When the ordered Mg0.5Zn0.5O(11-20) surface in R3m (6.5 Å thin film) is calculated with DFT-PBEsol, the E_surf is 1.2 J/m^2.
We ran DFT (LDA) on the IrPt(10-10) surface in R-3m (6.3 Å thin film) and found that its E_surf is 2.6 J/m^2.